Computed values

HSE06 hybrid DFT gives Y on Hf's site in monoclinic HfO2 in P21/c (charge +1, spin 1, about C1 symmetry, nucleus: Hf with 7 O at 2.04 to 2.18 Å, 3.82 Å from the atom with the most spin) (remark: a lower, rearranged state exists; the isotropic part lacks core polarization) a ¹⁷⁷Hf Fermi contact hyperfine interaction of -12.4 MHz and a dipolar ¹⁷⁷Hf hyperfine coupling constant T (A∥ = a_iso + 2T) of 0.41 MHz.